Formula	System	Method	Remark	Result
SiH3N(CH3)2 adsorbed on Ru/Si-terminated CsCl-type RuSi(110) precovered with 14.4 Si per nm²	0.97 nm² cell	optB88-vdW//rev-vdW-DF2	the same calculation in rev-vdW-DF2 missed its lab check on clean surfaces	adsorption energy, with more negative values meaning stronger binding -0.74 eV
MoF6 adsorbed on Mo(321) precovered with 7.2 CO per nm²	1.11 nm² cell	optB88-vdW//rev-vdW-DF2	the same calculation in rev-vdW-DF2 missed its lab check on clean surfaces; the layer rearranges into a higher form than its reference, and a lower one may exist; an adsorbed state may be short-lived	adsorption energy, with more negative values meaning stronger binding -2.08 eV
MoF6/hexagonal La2O3(0001) (clean)	coverage 0.83 per nm², intact	ωB97M-V//r2SCAN+rVV10	not checked against measurements; partly dissociated, with a bond stretched by over 18%; at best metastable, as a reacted form is lower in r2SCAN+rVV10; a bond of the surface opens	Ead (negative values indicate attraction to the surface) -3.13 eV
O-precovered Rh(111) (11.9 O per nm²) with adsorbed H2O2	1.01 nm² cell	rev-vdW-DF2	this method missed its lab check on clean surfaces	adsorption energy, with more negative values meaning stronger binding -0.65 eV
SiHCl3* on CH3-precovered Si-terminated t-WSi2(112) (4.8 CH3 per nm²)	1.24 nm² cell	rev-vdW-DF2	this method missed its lab check on clean surfaces	adsorption energy, with more negative values meaning stronger binding -0.27 eV; ΔΔE_ads vs. clean surface (positive = weaker binding) 0.13 eV
H2O adsorbed on Ru(10-15) precovered with 2.4 Me-amd per nm²	1.69 nm² cell, Me-amd: N,N'-dimethylacetamidinate	r2SCAN+rVV10//rev-vdW-DF2	the same calculation in rev-vdW-DF2 missed its lab check on clean surfaces	adsorption energy, with more negative values meaning stronger binding -0.79 eV
RuF5 on the mixed aluminum/ruthenium-terminated RuAl (110) surface	-	r2SCAN+rVV10//rev-vdW-DF2	the same calculation in rev-vdW-DF2 missed its lab check; the slab's lower magnetic state isn't used	adsorption energy, with more negative values meaning stronger binding -5.55 eV; E_f [reference phases: Ru(s), HF(g), H2(g)] -1.50 eV
GaMe3 adsorbed on fluorinated MgO(111), with 13.1 bridging F per nm²	coverage 1.09 per nm², intact	r2SCAN+rVV10	not checked against measurements	Ead (negative values indicate attraction to the surface) -0.42 eV